Calculated properties

| Crystal | Symmetry | Case | Functional | Remark | Result |
|---|---|---|---|---|---|
| amorphous InZnO_x (In/Zn = 1/3) | - | O atom (bonded to 4 Zn; 3.92 Å from the defect) at interstitial H (charge +1; as a hydroxyl; nearest metals Zn at 2.3 Å, Zn at 2.3 Å, Zn at 2.5 Å, Zn at 2.5 Å and In at 2.6 Å) | HSE06 on r2SCAN geometries | such values missed their lab check; a learned potential made the glass | quadrupole coupling C_Q of ¹⁷O 4.11 MHz |
| dissociative electron ionisation of an isolated Si(SiH3)F molecule into Si(SiH3)⁺, atomic fluorine and 2 outgoing electrons | - | - | B2GP-PLYP-D3(BJ)//ωB97X-D3(BJ) | not checked against measurements | thermochemical threshold energy at 0 K 13.52 eV |
| amorphous GaZnO_x (Ga/Zn = 1/2) | - | O atom (bonded to 1 Ga and 2 Zn; 3.11 Å from the defect) at an O vacancy holding one H (charge -1; as H on metal; the missing O was bonded to 2 Ga and 2 Zn; nearest metals Ga at 1.8 Å, Zn at 2.6 Å, Zn at 2.8 Å, Zn at 3.3 Å and Zn at 3.4 Å) | HSE06 on r2SCAN geometries | such values missed their lab check; a learned potential made the glass; metals trap two of the electrons, and in HSE06 such forms are almost never as stable as charge +1; includes a lasting rearrangement of the glass | quadrupole coupling C_Q of ¹⁷O 4.93 MHz |
| wurtzite GaN | P63mc | Co on Ga's site, charge 0, spin 2, about Cs symmetry, nucleus: Ga with 4 N at 1.94 to 1.95 Å, 3.18 Å from the atom with the most spin, mean of 2 alike, the lower in isotropic coupling's size of 2 such | HSE | the isotropic part lacks core polarization | principal ⁶⁹Ga hyperfine value (smallest in size) -0.30 MHz; principal ⁶⁹Ga hyperfine value (middle in size) 0.62 MHz; principal ⁶⁹Ga hyperfine value (largest in size) 2.52 MHz |
| wurtzite-type GaN with gadolinium substituted on 33.3% of the cation sites | - | (0001) film, -2% epitaxial strain, one Ga32Gd16N48 SQS supercell | DFT-LDA | the same calculation in HSE06 missed its lab check; 4f levels left out | computed band gap (counting any defect levels) 1.86 eV |
| the reaction Mo(C2H5)F4* + H* → MoF4* + C2H6* on Mo(110) | - | - | optB88-vdW//rev-vdW-DF2 | the same calculation in rev-vdW-DF2 missed its lab check | activation barrier from the separately adsorbed reactants 1.03 eV |
| the gas-phase ion-pair formation e⁻ + Pd(OH) → Pd⁺ + OH⁻ + e⁻ | - | - | CCSD(T)//ωB97X-D3(BJ) | not checked against measurements | thermochemical threshold energy at 0 K 8.79 eV |
| L12 Al3Sc | - | substitutional ruthenium on the aluminum site | r²SCAN | not checked against measurements | lowest principal value of the elastic dipole (positive if it expands the crystal) -1.8 eV; middle principal value of the elastic dipole (positive if it expands the crystal) -1.4 eV; highest principal value of the elastic dipole (positive if it expands the crystal) -1.4 eV |
| gas-phase fragmentation of precursor ion TeH(SiH3)⁺ to product ion TeH⁺ and neutral SiH3 | - | - | ωB97M-V//ωB97X-D3(BJ) | not checked against measurements | dissociation energy at 0 K 3.21 eV |
| the first transition state in the aqueous cleavage of the Si-O bond of SiF3-OSi(OH)2F (a cluster model of SiO2) by H3PO4 | - | 3 further explicit waters, etchant at 1 mol/L, associative path; at this point: Si-O forms | B3LYP-D4/C-PCM | - | Si-O distance (bond to the leaving group) 1.604 Å; magnitude of the imaginary frequency 144 cm-1; Si-O distance (forming bond) 2.259 Å; angle between the forming bond and the bond to the leaving group 83 degrees |
| interstitial H in amorphous In-Zn oxide (In:Zn = 1:5) | - | charge +1, as a hydroxyl whose O is bonded to Zn at 1.94 Å, Zn at 2.03 Å, Zn at 2.26 Å, with the next O 1.76 Å from H | r²SCAN | a learned potential made the glass; this method's wavenumbers just missed their lab check | harmonic O-H stretch wavenumber 3345 cm-1; O-H bond length 0.983 Å; Bader charge of H 0.60 e |
| H-terminated Si(100)-(2×1) (one H per dimer atom) | - | O atom (in ClOS; bonded to S, and to Si of the surface) of reacted SOCl2 (split into ClOS (on Si) and Cl (on Si)), surface coverage 0.85 nm⁻² | PBEsol ΔSCF on r2SCAN+rVV10 geometries | its lab check passed, but had no case like this; other products may be lower | core-level O 1s binding energy (from the vacuum level of the adsorbate-free surface, calibrated to one measured line) 536.99 eV |
| otherwise H-covered 4H-SiC(11-20) | - | reaction H2(g) + Cl* → H* + HCl(g) (exchange with a surface group; the two bonds swap partners) at a surface Si atom, a neighbouring C bears H, 1.07 nm² cell | ωB97M-V//r2SCAN+rVV10 | not checked against measurements | adsorption energy before reaction (negative if bound) -0.07 eV; reaction energy (from the separated reactants to the separated products) 0.98 eV; reaction energy (from the separated reactants to the adsorbed products, before desorption) 0.82 eV; desorption energy of the gaseous product 0.16 eV |
| gaseous phenol | - | C atom (bonded to O and 2 C), isolated gas-phase molecule | RPBE ΔSCF on r2SCAN+rVV10 geometries | - | core-level C 1s binding energy (from the vacuum level, calibrated to one measured line) 291.90 eV; core-level C 1s binding-energy shift (relative to C bonded to 4 H in gaseous CH4) 1.06 eV |
| ZnO | - | interstitial lithium, +1 charge state, excluding phonon scattering by free carriers, isotropic average | PBEsol (partly with r2SCAN force constants) + T-matrix and Boltzmann transport | the same calculation in r2SCAN missed its lab check on dopants that give free carriers; the defect's scattering is probably a little low | lattice thermal conductivity at 300 K (1e17 defects/cm³) 46.4 W/(m K); lattice thermal conductivity at 300 K (1e18 defects/cm³) 46.2 W/(m K); lattice thermal conductivity at 300 K (1e19 defects/cm³) 44.9 W/(m K); lattice thermal conductivity at 300 K (1e20 defects/cm³) 36.1 W/(m K); lattice thermal conductivity at 300 K (1e21 defects/cm³) 18.4 W/(m K) |
| gas-phase elimination of an atomic hydrogen anion from P(O)H⁻ to leave PO | - | - | ωB97M-V//ωB97X-D3(BJ) | not checked against measurements | dissociation energy at 0 K 3.04 eV |
| unsupported defect-free monolayer hexagonal BN carrying a single hydrogen atom | - | - | r2SCAN+rVV10 | bonds of the sheet break open; the atom probably desorbs more easily than it passes | zero-point correction to the barrier to pass through the sheet from where it lands 0.22 eV |
| Au | No. 225 | substitutional Pd on the Au site at the (111) intrinsic stacking fault, relative to the bulk site | RPBE on rescaled r2SCAN geometries (VASP) | not checked against measurements | site energy (1.2 Å from the fault's middle, in hexagonal stacking) 0.048 eV; site energy (3.6 Å from the fault's middle, in cubic stacking) 0.020 eV; site energy (6.0 Å from the fault's middle, in cubic stacking) 0.004 eV |
| α-cristobalite SiO2(101) with 4.9 Si-H per nm² | - | etch step (*O)3SiH + HF(g) → (*O)2SiHF + *OH (HF breaking the Si-O back bond), 1.63 nm² surface cell | HSE06-D3(BJ)//r2SCAN+rVV10 with a ωB97M-V cluster correction | not checked against measurements | adsorption energy before reaction (negative if bound) -0.27 eV; reaction energy (from the separated reactants to the product) 0.09 eV |
| GaSb | No. 216 | substitutional Al on the Ga site at the (111) intrinsic stacking fault, q = 0 | r²SCAN | not checked against measurements | segregation energy (on the site nearest the fault plane, negative if bound) -0.013 eV; change in the fault energy per 1% of sites (estimated for a dilute random solution) -0.2 mJ/m² |
| Li2Sr3 | No. 136 | structure optimized with r2SCAN | HSE | the structure isn't fully relaxed | product ρλ of resistivity and mean free path (constant mean free path, along a) 32.7 ×10⁻¹⁶ Ω m²; product ρλ of resistivity and mean free path (constant mean free path, along c) 29.7 ×10⁻¹⁶ Ω m²; product ρλ of resistivity and mean free path (constant mean free path, from the conductivity's mean over directions) 31.6 ×10⁻¹⁶ Ω m² |
| amorphous InGaZnO4 of low density (5.24 g/cm³) | - | In atom (bonded to 6 O at 2.09 to 2.33 Å), defect-free, quenched sample 6 | r2SCAN with semicore states | such values missed their lab check, which had only other elements; a learned potential made the glass | quadrupole coupling C_Q of ¹¹⁵In -205 MHz |
| reaction Ru(C2H5)Cp(CO)2* → Ru(cyclo[CCHCHCHCH])(C2H5)(CO)2* + H* on Ru(0001) precovered with 5.0 C2H5 per nm² | - | surface cell area 1.59 nm² | rev-vdW-DF2 | the layer rearranges into a higher form than its reference, and a lower one may exist; the search may have missed a lower arrangement of the layer | C-H distance in the transition state (breaking bond) 1.45 Å; magnitude of the transition state's imaginary frequency (rigid slab) 780 cm-1; net Bader charge on the adsorbate in the transition state -1.31 e; zero-point correction to the forward barrier -0.18 eV |
| gas-phase reaction Sn(tBu)(NMe2)3 → SnH(tBu)(NMe2)2 + MeN=CH2 | - | - | CCSD(T)//PBE0-D3(BJ) | not checked against measurements | activation enthalpy at 298 K (one step) 231.2 kJ/mol |
| a-Si3N4 slab terminated by NH2 (4.3 nm⁻²) and NH (4.3 nm⁻²) | - | reaction N-H* + Ru(EtCp)2 → N-Ru(EtCp)* + EtCpH (Ru(EtCp)2 = bis(ethylcyclopentadienyl)ruthenium) at a full inhibitor layer of HCOOH (bound by HCOOH + NH2* → CHO2* + NH3; 4.3 per nm²), less one molecule per cell,, supercell area 1.16 nm², p_gas = 10 Pa | transition-state theory on r2SCAN+rVV10 | not checked against measurements; its edge-sharing tetrahedra may be unusually reactive; one patch of a glass that a learned potential made; the separated products may be too high; the slab has a lower form; with estimated vibrations | Arrhenius activation energy of desorption of the gaseous product (250 °C) 1.39 eV; log10 of the prefactor of desorption of the gaseous product in s⁻¹ (250 °C) 18.4; log10 of the rate constant of desorption of the gaseous product in s⁻¹ (250 °C) 5.0 |
| first intermediate in the aqueous cleavage of the Si-Si bond of Si(OH)3-SiH3 (a cluster model of silicon) by water | - | 1 further explicit water, in pure water, associative path; at this point: adduct | ωB97M-V/SMD//B3LYP-D4 | - | Si-Si Wiberg bond order (bond to the leaving group) 0.83; intrinsic atomic orbital charge on the central Si 1.56 e; intrinsic atomic orbital charge on the leaving Si 0.19 e |
| gas-phase dissociative ionization e⁻ + ZrCp2Me → ZrCpMe⁺ + Cp + 2 e⁻ | - | - | r2SCAN-D4//ωB97X-D3(BJ) | not checked against measurements | thermochemical threshold energy at 0 K 10.24 eV |
| gas-phase dissociative electron attachment e⁻ + PCl2(NEt2) → PCl(NEt2)⁻ + Cl | - | - | r2SCAN-D4//ωB97X-D3(BJ) | not checked against measurements | thermochemical threshold energy at 0 K 2.34 eV |
| gaseous Cr(CO)4 | - | name: tetracarbonylchromium | ωB97M-V//ωB97X-D3(BJ) | - | vertical ionization energy 7.77 eV |
| Si-terminated hexagonal MoSi2(10-11) with adsorbed SiCl3 | - | - | rev-vdW-DF2 | - | net Bader charge on the adsorbate -0.26 e; work function change on adsorption (one adsorbate per 1.07 nm²) 0.32 eV; highest harmonic wavenumber of the adsorbate 527 cm-1 |
| reaction Ir(acac)2* + H* → Ir(acac)* + Hacac* on Al/Ir-terminated IrAl(110) | - | Hacac: acetylacetone (enol), acac: acetylacetonate | rev-vdW-DF2 | the barrier may be far too high, as the path may not begin at the reactant's lowest pose; DFT didn't follow the whole path | Ir-O distance in the transition state (breaking bond) 2.06 Å; O-H distance in the transition state (forming bond) 2.43 Å; magnitude of the transition state's imaginary frequency (rigid slab) 155 cm-1; net Bader charge on the adsorbate in the transition state -1.71 e; zero-point correction to the forward barrier 0.00 eV |
| aqueous oxidation of the Ge-Ge bond of Ge(GeH3)(OH)2-GeH3 (a cluster model of germanium) by peracetic acid with HF | - | stepwise oxidation by 1 molar preassociated etchant with 3 added explicit waters | PBE0-D3(BJ)/SMD//B3LYP-D4 | this method missed its lab check; no saddle was found, so a constrained structure stands in for it | Gibbs energy of the first transition state relative to the separated reactants (Ge-O forms, 25 °C) 53.4 kJ/mol |